Simulation summary

Q: What does r2SCAN+U give for BaFeH$_{2}$O$_{11}$P$_{3}$ (P1)?
A: The E$_{hull}$ is 0.0 meV atom⁻¹ and the ρ is 3.63 g/cc.

Task: estimate the r2SCAN+rVV10 shifted to the HSE06 gap result for AgBa$_{2}$Br$_{6}$Li (P2$_{1}$/c).
Answer: n(0) 1.90, optical dielectric constant 3.60, refractive index n (λ = 589 nm) 1.94, double refraction at long wavelengths 0.023, birefringence (λ = 589 nm) 0.025 and Abbe number V$_{d}$ 32

Q: What does r²SCAN give for O$_{15}$S$_{2}$Sb$_{6}$ (Ccc2)?
A: The ⟨V$_{Bader}$⟩(Sb) is 18.8 Å³, the ⟨V$_{Bader}$⟩(O) is 14.6 Å³ and the ⟨V$_{Bader}$⟩(S) is 3.6 Å³.

Task: estimate the r2SCAN+rVV10 result for C$_{12}$H$_{9}$FN$_{2}$O (Cc).
Answer: effective mass of electrons 13.00 m_e

Task: estimate the GW (G0W0 from r2SCAN) result for CdMg$_{4}$S$_{5}$ (I$\bar{4}$m2).
Answer: calculated band gap E$_{g}$ 4.44 eV

Q: What does r²SCAN give for Ba4AlIr2O10 (Cmc21)?
A: The magnetic moment is 0.00 Bohr magnetons per atom.

Q: What does r2SCAN+rVV10 shifted to the HSE06 gap give for BeBr$_{4}$CsTl (P2$_{1}$/m)?
A: The n$_{b}$(589 nm) is 1.92, the n(589 nm) nearly ⊥ ab is 1.95 and the refractive index n at 6° from [100] (λ = 589 nm) is 1.97.

Task: estimate the r²SCAN result for AgAsPt$_{5}$ (P4/mmm).
Answer: bare conduction-electron plasma energy E$_{p}$ 5.58 eV, energy of the lowest plasmon mode 22.47 eV, negative of the ratio of the real to the imaginary part of the permittivity at 633 nm 0.63, solar energy absorption of an opaque layer 32 %, VLT (10 nm film) 21 % and spectral width of the indefinite-permittivity range 0.00 eV

Q: What does r²SCAN give for Cu$_{4}$La$_{3}$Sn$_{4}$ (Immm)?
A: The La 5d orbital occupancy per atom is 2.3, the DOS-weighted average of E − E$_{F}$ over occupied La 5d states is -2.16 eV, the La 4f orbital occupancy per atom is 0.2, the DOS-weighted average of E − E$_{F}$ over occupied La 4f states is -1.52 eV, the Cu 3d orbital occupancy per atom is 9.7 and the DOS-weighted average of E − E$_{F}$ over occupied Cu 3d states is -2.77 eV.

Task: estimate the r2SCAN with spin–orbit coupling result for CsO$_{5}$PaSr$_{2}$ (Immm).
Answer: magnitude of the valence-band spin splitting 0.00 meV, valence-band spin-splitting strength α$_{v}$ 0.00 eV Å, spin splitting Δ$_{CB}$ 0.00 meV and CB spin-splitting coefficient α 0.00 eV Å

Q: What does r²SCAN give for GaTiZn$_{2}$ (P4/mmm)?
A: The elastic stiffness C11 is 210 GPa, the elastic stiffness C12 is 80.6 GPa, the elastic stiffness C13 is 70.3 GPa, the elastic stiffness C33 is 199 GPa, the elastic stiffness C44 is 85.3 GPa and the elastic stiffness C66 is 90.9 GPa.

Q: What does r²SCAN give for Cs$_{2}$O$_{12}$PtU$_{3}$ (R$\bar{3}$m)?
A: The electron eff. mass (ab plane) is 14 m_e.

Task: estimate the r²SCAN result for NiS$_{2}$Se$_{3}$Y$_{6}$ (C2/m).
Answer: ρλ figure of merit along the worst transport axis 61.6 ×10⁻¹⁶ Ω m²

Task: estimate the r²SCAN result for Ca$_{2}$N$_{3}$V (Cmc2$_{1}$).
Answer: linear pressure coefficient of E$_{g}$ 20.0 meV/GPa, calculated volumetric deformation potential of the energy gap -2.14 eV, calculated change in the smallest direct energy gap per unit volumetric strain -1.75 eV and bulk modulus −V(∂P/∂V) 107 GPa

Q: What does r²SCAN give for Dy$_{5}$Ho$_{3}$N$_{8}$ (R$\bar{3}$m)?
A: The formation energy is -2.01 eV atom⁻¹.

Task: estimate the r²SCAN result for Fe$_{5}$IrNi$_{2}$ (I4/mmm).
Answer: reflectivity (450 nm) 51 %, reflectivity (550 nm) 56 %, reflectivity (633 nm) 57 % and reflectivity (650 nm) 57 %